compound & symmetry & case & functional & remark & formation enthalpy [eV] \\
\hline
LiCaSb & Pnma & neutral Sb interstitial, 24-atom cell, from the pure elements & HSE06 & doubtful: it includes the strain energy of another functional's geometry & 3.0 \\
Mg$_6$Pd$_5$Sn & C2/m & N$_{\mathrm{i}}^{×}$ center, 24-atom cell, from the pure elements & r2SCAN & - & 0.7 \\
RuCu4Al10 & I4/mmm & neutral Al vacancy (site 2 of 3), 30-atom cell, from the pure elements & r2SCAN & - & 2.2 \\
Ba$_2$CaAu & R3m & O$_{\mathrm{i}}^{×}$ center, 28-atom cell, from the pure elements & MACE-MPA-0 (machine-learned potential) & - & -5.4 \\
Ni5GaSe8 & I-4m2 & neutral Ni vacancy (6-fold site), 28-atom cell, from the pure elements & r2SCAN & - & 1.6 \\
Ti$_8$PdSi$_2$Sb$_4$ & C2 & Ar$_{\mathrm{i}}^{×}$ center, 30-atom cell, from the pure elements & PBEsol & doubtful: it relaxed to a cell whose proportions differ from the given one's by over 8% & 5.1 \\
Hg$_3$S$_2$F$_2$ & I2$_1$3 & v$_{\mathrm{Hg}}^{×}$ center, 28-atom cell, from the pure elements & r²SCAN+rVV10 & doubtful: the cell, or its vacuum, may be too small for this result & 2.0 \\
Zr5Pb3P & P63/mcm & neutral Zr vacancy (17-fold site), 36-atom cell, from the pure elements & HSE06 & doubtful: it includes the strain energy of another functional's geometry & 2.9 \\